Computed values

clean silver (111) surface, ordered monolayer of the alcohol C8H18O (R-OH → RO* + ½ H2, R = octyl), 4.63 × 10¹⁴ molecules/cm², 1 per cell by optB88-vdW on rev-vdW-DF2 geometries (remark: not checked against measurements; noisy by about 0.05 eV) -> bare-surface work function Φ$_{0}$ 4.78 eV
gaseous TaCl5(PH3), name: pentachloro(phosphine)tantalum by binary-encounter-Bethe (BEB) theory on G0W0 levels//ωB97X-D3(BJ) (remark: not checked against measurements) -> peak value of the total electron ionisation cross-section Q$_{ion}$ 26.8 Å², incident electron energy at maximum ionization cross section 66 eV
m-HfO$_{2}$(001)/a-SiO$_{2}$ heterostructure, O atom (bonded to 4 Hf at 2.10 to 2.24 Å; 3.1 Å from the defect's centre; 2.6 Å into the monoclinic HfO2 from the interface) at an O vacancy (charge +2; 0.8 Å into the monoclinic HfO2 from the interface) in a stack by r2SCAN ΔSCF on HSE06 geometries (remark: atoms' shifts narrowly missed their lab check; one small model of the interface) -> change in the same atom's O 1s binding energy on introducing the defect 0.85 eV
reaction Ru(MeCp)2* → Ru(MeCp)* + (MeCp)* on Ru(0001) precovered with 7.5 NH per nm², in-plane cell area 1.59 nm² by optB88-vdW//rev-vdW-DF2 (remark: the same calculation in rev-vdW-DF2 missed its lab check on clean surfaces' barriers; the layer has a lower arrangement that the search missed; the clean surface was searched harder than the layer; DFT didn't follow the whole path; it binds differently on the clean surface; the clean surface's value is doubtful) -> transition-state destabilization relative to the clean surface, both energies referenced to the gas (positive = less stable) 1.05 eV
near-interface N_O in an a-HfO$_{2}$/a-InGaZn$_{4}$O$_{7}$ stack, layer: amorphous InGaZn$_{4}$O$_{7}$, distance from interface 2: 6.5 Å, bonded atoms: 1 Ga + 1 In + 2 Zn by TASK (remark: one site in one model; a metastable level in HSE06; the glass itself may hold the carrier; includes a wider rearrangement of the stack; not converged with the cell's size; the same calculation in HSE06 missed its lab check) -> thermodynamic transition level ε(+2/+1) relative to the valence band maximum of amorphous InGaZn$_{4}$O$_{7}$ 1.27 eV
wurtzite GaN (P63mc), interstitial Mo, charge +2, spin 1, about Cs symmetry by DFT-HSE06 -> net spin magnetization summed over all Ga sites 0.12 electrons, net spin magnetization summed over all Mo sites 1.47 electrons, net spin magnetization summed over all N sites 0.41 electrons
Cl loss from Nb(CH$_{3}$)$_{3}$Cl$_{2}$* to give Nb(CH$_{3}$)$_{3}$Cl* and Cl* on the Si-terminated (10-12) facet of NbSi$_{2}$ already carrying 13.7 Si adatoms per nm², in-plane cell area 1.53 nm² by rev-vdW-DF2 (remark: this method missed its lab check on clean surfaces' barriers; the layer has a lower arrangement that the search missed; the barrier may be too high, as the path starts above the reactants' lowest state) -> apparent activation energy relative to the gas-phase reactant -0.10 eV, transition-state destabilization relative to the clean surface, both energies referenced to the gas (positive = less stable) 1.36 eV
InP (No. 186), wurtzite, uniaxial tension along [0001], all other stress components relaxed by DFT-r2SCAN -> lateral strain in the [2-1-10] direction at 15% elongation -1.8 %, lateral strain in the [2-1-10] direction at 16% elongation -1.8 %, lateral strain in the [2-1-10] direction at 17.5% elongation -1.8 %, lateral strain in the [2-1-10] direction at 20% elongation -1.6 %